Simulation summary

According to DFT (r2SCAN), ZnBeS$_{2}$ in Cm (remark: signs depend on the cell's orientation) has a piezoelectric constant e$_{31}$ of -0.01 C m⁻², a piezoelectric constant e$_{32}$ of 0.00 C m⁻², a piezoelectric constant e$_{33}$ of 0.00 C m⁻² and a piezoelectric constant e$_{35}$ of -0.01 C m⁻².